First-principles data

intermetallic Ti3Zn2Ga (#123) was studied in r2SCAN meta-GGA, where its formation energy equals -0.33 eV/atom.
barium phosphide (Ba2P) (#227) was studied in PET-OMAD-S (machine-learned potential), where its formation energy equals -0.81 eV/atom.
Within r2SCAN+SOC, intermetallic In3Ag5 (#38) (remark: doubtful: it includes the strain energy of another functional's geometry) is found to have a formation energy of -0.04 eV/atom.
Within PET-MAD-S 1.6+D3(BJ) (machine-learned potential), stannite-type Zn2CuGaS4 is found to have a formation energy of -0.91 eV/atom.
cesium sodium platinum arsenide (CsNaPtAs2) (#63) was studied in rMS-RPBEl (remark: doubtful: it includes the strain energy of another functional's geometry), where its formation energy equals -0.49 eV/atom.
Within MACE-MPA-0 (machine-learned potential), intermetallic W2Pt4Ni3 (#12) is found to have a formation energy of -0.26 eV/atom.
ZrTi5BSb2 (#38) was studied in PET-OMat-S (machine-learned potential), where its formation energy equals -0.54 eV/atom.
Within r2SCAN meta-GGA, intermetallic Ta3Nb3Co4Cu2 (#139) is found to have a formation energy of 0.06 eV/atom.
Hf3S2SeTe3 (#146) was studied in r2SCAN+D3(BJ), where its formation energy equals -1.37 eV/atom.
Within r2SCAN meta-GGA, intermetallic MoRu (#5) is found to have a formation energy of 0.09 eV/atom.
Within optB88-vdW, intermetallic MnIr2Al4 (#166) (remark: doubtful: it includes the strain energy of another functional's geometry) is found to have a formation energy of -0.74 eV/atom.
Within GAM, ordered Sn0.4Si0.6 (#119) is found to have a formation energy of 0.20 eV/atom.
Within PET-OMat-S (machine-learned potential), intermetallic Co2Ni7PtPd2 (#107) is found to have a formation energy of 0.00 eV/atom.
Within DFT (PBEsol), RbIF (#139) is found to have a formation energy of -1.87 eV/atom.
Within r2SCAN+rVV10, intermetallic CrRu2 (#12) is found to have a formation energy of 0.14 eV/atom.
rhodium gallium sulfide (Rh3Ga2S2) (#166) was studied in PET-OMat-S (machine-learned potential), where its formation energy equals -0.51 eV/atom.
Within HSE06 hybrid DFT, FePt2Ni6 (C2/m) (remark: doubtful: it includes the strain energy of another functional's geometry) is found to have a formation energy of -0.20 eV/atom.
Within r2SCAN meta-GGA, BaSrPd2Te2 (Pc) is found to have a formation energy of -1.30 eV/atom.
Sc2BiO2 (I4/mmm) was studied in r2SCAN meta-GGA, where its formation energy equals -2.79 eV/atom.
barium bismuth oxide (BaBi2O6) (#162) was studied in MACE-MPA-0 (machine-learned potential), where its formation energy equals -1.53 eV/atom.
Within BLYP, lanthanum platinum germanide (La3Pt4Ge2) (#12) (remark: doubtful: it includes the strain energy of another functional's geometry) is found to have a formation energy of -1.09 eV/atom.
intermetallic Ru4RhPt3 (#99) was studied in DFT-LDA (remark: doubtful: it includes the strain energy of another functional's geometry), where its formation energy equals 0.03 eV/atom.
MgHgS2 (Cm) was studied in r2SCAN meta-GGA, where its formation energy equals -0.94 eV/atom.
Sr3Tl6AsP5 (#8) was studied in r2SCAN meta-GGA, where its formation energy equals -0.48 eV/atom.